Task: estimate the r2SCAN+rVV10 result for Ti3S4F (P-3c1).
Answer: density 3.56 g/cc, formation energy with respect to competing phases 63 meV/atom, E_coh 5.43 eV atom⁻¹ and Fermi-level density of states 0.52 per eV per atom

Task: estimate the r²SCAN result for BaLaCoGa6 intermetallic (F-43m).
Answer: site magnetic moment (max.) 1.50 Bohr magnetons, saturation magnetisation μ_0M_s 0.08 T, magnitude of the spin polarization at the Fermi level 32 % and magnetic energy difference ΔE = E_other − EFM (lowest-energy other order) 15 meV per magnetic atom